* perovskite compound CaZrO3, (111) film at +2% biaxial strain, space group P21/c, pseudocubic axes a ≤ b ≤ c, single domain at 0 K and fixed strain: r2SCAN+rVV10 with PBEsol's Born charges and ε∞ (remark: not checked against measurements) lowest eigenvalue of ε(0) 30.4, middle eigenvalue of ε_static 31.5, maximum principal static relative permittivity 65.2
* Si-I, zinc at an interstitial site (Zn_i), net spin 1 μB at charge +1 and 0 μB at charge 0: hybrid DFT (HSE06) (remark: such values missed their lab check) 0 K emission peak width (FWHM) for capture of a CBM electron by the +1 charge state 0.04 eV, PL FWHM (0 K, hole capture, initial charge 0) 0.04 eV
* ZrO2:Sc (Pca2₁, 6.25% cation-site substitution, 1.56% of O sites vacant for charge balance), (111) film at 0% biaxial strain, one quasi-random Zr30Sc2O63 cell, single domain, axis 1 the long one and 3 along the polarization as counted from fluorite: DFT (LDA) (remark: not checked against measurements) elastic modulus C11 387 GPa, elastic modulus C22 386 GPa, elastic modulus C33 381 GPa, elastic modulus C23 135 GPa, elastic modulus C13 129 GPa, elastic modulus C12 164 GPa
* polar orthorhombic (Pca21) ZrO2 with Sn on 3.12% of the cation sites and uncompensated vacancies on 3.12% of the O sites, stress-free, one quasi-random Zr31SnO62 cell, uniform polarization reversal with the polar and spacer layers swapping roles: r2SCAN+rVV10 mean distance moved by the anions relative to the cations 0.556 Å, mean effective charge of an anion over its switching displacement -2.03 e
* SiH2N(CH3)2(a) → N(CH3)2(a) + SiH2(a) at the Si-terminated Mo5Si3(110) surface: rev-vdW-DF2 (remark: not checked against measurements) reaction energy E_rxn, non-interacting separate adsorbates -0.18 eV
* the reaction CHCHCHCHCHCH* → 2 CHCHCH* on Cu(111): rev-vdW-DF2 (remark: this method missed its lab check) reaction barrier measured from the adsorbed reactant 1.61 eV
* an isolated pair of neutral H and Pt atoms, lowest electronic state found, relative to the separate atoms: scalar-relativistic PBE0 (remark: not checked against measurements; lacks spin-orbit coupling, which matters here) interatomic potential energy U(r) at r = 0.45 Å 180.8 eV, interatomic potential energy U(r) at r = 0.5 Å 131.3 eV, interatomic potential energy U(r) at r = 0.6 Å 70.87 eV, interatomic potential energy U(r) at r = 0.7 Å 38.80 eV, interatomic potential energy U(r) at r = 0.8 Å 20.88 eV, interatomic potential energy U(r) at r = 0.9 Å 10.46 eV
* single Ir atom on Se-deficient freestanding monolayer GaSe, one Se atom removed from the top surface, where it lands from above, in a periodic sheet of 63 atoms: r2SCAN+rVV10 highest occupied eigenvalue aligned to the electrostatic vacuum potential on the atom's side -6.01 eV, lowest unoccupied eigenvalue aligned to the electrostatic vacuum potential on the atom's side -5.37 eV
* fluorine incorporated in place of oxygen in an amorphous InGaZnO4 network quenched at 270 kelvin per picosecond, charge +1, as a fluoride ion, with F bonded to Ga at 1.88 Å, Zn at 2.10 Å, In at 2.21 Å: DFT (r2SCAN) (remark: a learned potential made the glass) highest harmonic LVM wavenumber of the defect in a rigid host 500 cm⁻¹, Bader charge on that F atom -0.79 e
* glassy Hf2Si2O5N2, reaction Si-O + H2O → Si-OH + H-O of one molecule with one Si-O bond, at one 1.59 Å bond picked as typical, with the attacked Si bonded to 4 O, and the leaving O to 1 Si and 1 Hf at an angle of 129° to the bond: PBE0-D3(BJ) on r2SCAN+rVV10 geometries (remark: a learned potential made the glass; the attacked bond doesn't fully break) calculated Γ-point band gap of the cell at the transition state 5.26 eV, calculated product-state energy gap of the cell at the Gamma point 5.29 eV
* reaction MoF6(g) + 7 SiH3Cl(g) → MoSi2(s) + 3/2 SiF4(g) + 7/2 SiCl2(g) + 21/2 H2(g): ωB97M(2) with measured sublimation enthalpies and rev-vdW-DF2's formation energy of the solid (remark: the same calculation in ωB97M-V missed its lab check) enthalpy change of the reaction at 298 K -4.91 eV
* the reaction RuH2(PF3)4(g) + O3(g) → Ru(s) + 4 PF3(g) + O2(g) + H2O(g): RPBE//rev-vdW-DF2 (remark: this method missed its lab check, putting depositions too far uphill) electronic energy of reaction -2.18 eV, reaction free energy at 200 °C with each gas at 1 bar -5.26 eV, reaction free energy at 300 °C with each gas at 1 bar -5.88 eV, reaction free energy at 400 °C with each gas at 1 bar -6.49 eV
* magnesium-doped InP (F-43m) with a dopant concentration of 3.1×10²⁰ atoms/cm³ (1.56% of the indium replaced), periodic array of neutral dopants, at the undoped r2SCAN+rVV10 lattice, no spin-orbit coupling: TASK on r2SCAN geometries (remark: the same calculation in HSE06 missed its lab check) calculated Eg(doped) − Eg(undoped), taken between host-like band edges 0.017 eV
* AlN (wurtzite), Sc content 8.33% of cation sites, stress-free, one quasi-random Al44Sc4N48 cell: r2SCAN+rVV10 average Born effective charge of Al perpendicular to the c axis 2.55 e, average Born effective charge of Al along the c axis 2.71 e, average Born effective charge of Sc perpendicular to the c axis 2.94 e, average Born effective charge of Sc along the c axis 3.16 e, average Born effective charge of N perpendicular to the c axis -2.59 e, average Born effective charge of N along the c axis -2.74 e
* (10-10) surface of AlN with one NH2 group bound to each outermost aluminum atom and one hydrogen atom to each outermost nitrogen atom, Cl atom (in ClH2Si; bonded to Si; accepting 3 H bonds from N) of the adsorbed product of the step N-H* + SiH2Cl2 → N-SiH2Cl* + HCl, coverage 1.08 per nm²: r2SCAN ΔSCF on r2SCAN+rVV10 geometries (remark: its lab check passed, but had no case like this; the product may have lower forms) Cl 2p3/2 binding energy (referenced to the vacuum level of the adsorbate-free surface, calibrated to one measured line) 201.69 eV
* CH2NH2_ads → CHNH2_ads + H_ads on silicon-terminated TiSi2(111) with the C54 structure: harmonic transition-state theory on RPBE//rev-vdW-DF2 log10(kf/s⁻¹) at 200 °C 1.5, log10(kf/s⁻¹) at 300 °C 3.5, log10(kf/s⁻¹) at 400 °C 4.9, log₁₀(k_−1/s⁻¹), reverse step, per site with θ = 1 for each reacting adsorbate, T = 300 °C 6.8